crystal; case; method; remark; result
(101) surface of α-cristobalite SiO2 with 4.9 Q³ silanols/nm²; band of the Si-O stretch of OH bonded to Hf and Si (one mode per cell) at the reacting site after the step O-H* + Hf(OMe)4 → O-Hf(OMe)3* + MeOH, cell area 1.6 nm²; rev-vdW-DF2; the product may have lower forms; average interatomic distance in the bonds that stretch 1.678 Å
OH-terminated amorphous HfO2 (6.7 OH nm⁻²); band of the O-H stretch of OH bonded to Hf (one mode per cell) at the reacting site before the step O-H* + SiMe3(NMe2) → O-SiMe3* + HNMe2, cell area 1.2 nm²; rev-vdW-DF2; one small patch, and a learned potential made the glass; average interatomic distance in the bonds that stretch 0.969 Å
OH-terminated amorphous InGaZnO4 (6.9 OH nm⁻²); "band of the Al-O stretch of O bonded to Al and two Zn (mixed with the skeletal bend at Zn bonded to four O; one mode per cell) at the reacting site before the step O-H* + O-AlCl2* → (O)2AlCl* + HCl (earlier: AlCl3 monomer binds at O-H and loses Cl as HCl), cell area 1.2 nm²"; DFT (PBEsol); "one small patch, and a learned potential made the glass; other bonds also changed, which the equation doesn't show"; average interatomic distance in the bonds that stretch 1.738 Å
bare Ru(0001) surface; "band of the antisymmetric N-C stretch of CH3 bonded to N (mixed with the rock of CH3 bonded to N; the higher in wavenumber of 2 such; 4 modes per cell) at the reacting site after the step Hf(NMe2)4 → Hf(NMe2)3* + NMe2*, cell area 1.0 nm²"; rev-vdW-DF2; the product may have lower forms; average interatomic distance in the bonds that stretch 1.462 Å
β-Si3N4(0001) with surface densities of 6.0 nm⁻² for NH2 and 6.0 nm⁻² for NH; "band of the symmetric Si-N stretch of NH bonded to two Si (mixed with the rock of CH3 bonded to Si; symmetric Si-C stretch of CH3 bonded to Si; one mode per cell) at the reacting site after the step N-H* + SiMe3Cl → N-SiMe2Cl* + CH4, cell area 1.5 nm²"; HSE06-D3(BJ); the product may have lower forms; average interatomic distance in the bonds that stretch 1.709 Å
hydroxylated α-Al2O3(0001) with a bridging OH density of 15.3 nm⁻²; "band of the C-C stretch of CH2 bonded to C and Si (mixed with the rock of CH3 bonded to C; the higher in wavenumber of 2 such; one mode per cell) at the reacting site after the step O-H* + Si(nPr)Cl3 → O-Si(nPr)Cl2* + HCl, cell area 1.4 nm²"; r2SCAN+rVV10; the product may have lower forms; "average interatomic distance in the bonds that stretch 1.533 Å; longitudinal interatomic force constant (Cartesian IFC) of the bond 16.8 eV/Å²; weight of the assigned motion in the band 39 %"